When OsPt2Ni [P4/mmm] is calculated with DFT-PBEsol (remark: doubtful), the average Fermi velocity is 3.348 10⁵ m/s.